We ran rev-vdW-DF2 on Cu(CF3C(O)CC(CF3)O)(vtms) adsorbed on Al-terminated θ-CuAl2(001) (vtms: vinyltrimethylsilane, SiC5H12) and found that its shortest bond from adsorbate Cu to surface Al is 2.37 Å, its shortest bond from adsorbate C to surface Al is 2.01 Å, its shortest bond from adsorbate O to surface Al is 1.83 Å, its Cu-C bond length within the adsorbate is 2.11 Å, its longest C-C bond length within the adsorbate is 1.54 Å and its longest C-Si bond length within the adsorbate is 1.90 Å.